Simulation summary

crystal & space group & method & remark & result \\
\hline
AlGeSe & R3̄m, No. 166 & a calculation of effective masses (r2SCAN on HSE06+D3's structure, without spin-orbit coupling) & or more & highest hole effective mass in any crystal direction 50 m0 \\
cristobalite-type BAsO4 & I-4 & r²SCAN & - & highest hole effective mass in any crystal direction 3.46 m0; vertical energy spacing from the valence band edge to the next band below 0.30 eV; minimum interband spacing to the next-higher band over near-edge electron states 2.98 eV; minimum energy spacing between the highest and second-highest valence bands near the band edge 0.00 eV \\
Cd₂MgO₆Te & P2₁/c, No. 14 & r²SCAN & - & highest hole effective mass in any crystal direction 5.21 m0; vertical energy spacing from the valence band edge to the next band below 0.16 eV; minimum interband spacing to the next-higher band over near-edge electron states 2.40 eV; minimum energy spacing between the highest and second-highest valence bands near the band edge 0.02 eV; energy separation between the CBM and the opposite-spin conduction band edge 0.00 eV; splitting between the spin-up and spin-down valence band maxima 0.00 eV \\
Se₂TlY & R3̄m, No. 166 & r2SCAN+rVV10 & - & highest hole effective mass in any crystal direction 0.44 m0; vertical energy spacing from the valence band edge to the next band below 1.12 eV; minimum interband spacing to the next-higher band over near-edge electron states 0.00 eV; minimum energy spacing between the highest and second-highest valence bands near the band edge 1.03 eV; energy separation between the CBM and the opposite-spin conduction band edge 0.00 eV; splitting between the spin-up and spin-down valence band maxima 0.00 eV \\